SrS₃ (strontium trisulfide) (space group P4̄2₁m), neutral vacancy on the S sublattice (V_S), site 2c at 0 0.5 0.19, S-rich by r²SCAN → change in total magnetic moment 0.0 Bohr magnetons
P₄SiSnZn₂ (space group I4̄), neutral vacancy on the Si sublattice (V_Si), Si-rich by r²SCAN (remark: ends as P on Si's site beside a vacancy of P) → change in total magnetic moment 0.0 Bohr magnetons